PBEsol run on intermetallic PdZn3 (I4/mmm, No. 139), (100) slab, 9.2 Å thick finished: D(E) averaged from about 0.2 eV below to about 0.2 eV above EF = 0.317 states/eV per atom
PBEsol run on Y3ScIn4, (110) film, about 10 Å thick, with Zn for the outermost In finished: D(E) averaged from about 0.2 eV below to about 0.2 eV above EF = 1.103 states/eV per atom
HISS run on PtNi2, (010) film, about 11 Å thick, with Co for the outermost Ni finished: D(E) averaged from about 0.2 eV below to about 0.2 eV above EF = 0.227 states/eV per atom, spin polarization near EF = -36.20 %, highest spin moment of any atom = 2.273 μB
r2SCAN run on Mg2Rh2Si (magnesium rhodium silicide) (P4/mbm, No. 127) finished: D(E) averaged from about 0.2 eV below to about 0.2 eV above EF = 0.428 states/eV per atom
PBEsol run on CaAs (calcium arsenide) (P-62m, No. 189), (10-10) slab, 11.3 Å thick finished: D(E) averaged from about 0.2 eV below to about 0.2 eV above EF = 0.244 states/eV per atom
r2SCAN run on intermetallic YCoAl2, (001) slab, roughly 14 Å in thickness, outermost Al sites occupied by Ga finished: D(E) averaged from about 0.2 eV below to about 0.2 eV above EF = 0.611 states/eV per atom
HSE06+D3(BJ) run on TaSnSSe3 (Pm), sheet, 2 layers finished: D(E) averaged from about 0.2 eV below to about 0.2 eV above EF = 0.322 states/eV per atom
PBEsol run on intermetallic CaScZnGa (F-43m, No. 216) finished: D(E) averaged from about 0.2 eV below to about 0.2 eV above EF = 0.531 states/eV per atom, ⟨vF⟩ = 4.245 10⁵ m/s, polycrystalline shear modulus in the Voigt-Reuss-Hill approximation = 37.89 GPa, polycrystalline Young's modulus (Hill) = 93.75 GPa, elastic modulus C11 = 89.80 GPa, elastic modulus C12 = 44.26 GPa
PBEsol run on intermetallic ScTiCo2 (P4/mmm, No. 123), (110) slab, 6.3 Å thick finished: D(E) averaged from about 0.2 eV below to about 0.2 eV above EF = 0.821 states/eV per atom, highest spin moment of any atom = 0.000 μB
N12 run on intermetallic Mg5ZnGa6 (Immm, No. 71), (001) slab, 19.0 Å thick finished: D(E) averaged from about 0.2 eV below to about 0.2 eV above EF = 0.386 states/eV per atom
PBEsol run on HfW3C4 (hafnium tungsten carbide) (C2/m, No. 12), (010) slab, 7.8 Å thick finished: D(E) averaged from about 0.2 eV below to about 0.2 eV above EF = 0.490 states/eV per atom
WC run on PtCu2Al (F-43m) finished: D(E) averaged from about 0.2 eV below to about 0.2 eV above EF = 0.313 states/eV per atom, ⟨vF⟩ = 10.30 10⁵ m/s
N12 run on intermetallic Co2Pt (I41/amd, No. 141), (001) slab, 21.9 Å thick finished: D(E) averaged from about 0.2 eV below to about 0.2 eV above EF = 1.287 states/eV per atom, spin polarization near EF = -65.05 %, highest spin moment of any atom = 1.813 μB
r²SCAN+D3(BJ)-ATM run on Ti3InS6 (titanium indium sulfide) (R-3, No. 148) finished: D(E) averaged from about 0.2 eV below to about 0.2 eV above EF = 0.416 states/eV per atom
N12 run on SrAuZnSi2 (strontium gold zinc silicide) (I-4m2, No. 119) finished: D(E) averaged from about 0.2 eV below to about 0.2 eV above EF = 0.229 states/eV per atom
HSE06 run on WMo2Ge4Si2 (Fmm2), (110) surface, 8.0 Å film finished: D(E) averaged from about 0.2 eV below to about 0.2 eV above EF = 0.347 states/eV per atom